Simulation summary

Compound; Case; Method; Remark; C_Q (e²qQ/h) of ¹⁷O [MHz]
a-InGaZnO₄ obtained at a quenching rate of 270 K ps⁻¹; "O atom (bonded to 1 In, 1 Ga and 1 Zn; 2.76 Å from the defect) at interstitial H (charge -1; as a hydroxyl; nearest metals Zn at 2.4 Å, Zn at 2.4 Å, In at 2.5 Å, Ga at 2.6 Å and In at 2.6 Å)"; HSE06 on r2SCAN geometries; "such values missed their lab check; a learned potential made the glass; metals trap two of the electrons, and in HSE06 such forms are almost never as stable as charge +1"; 5.05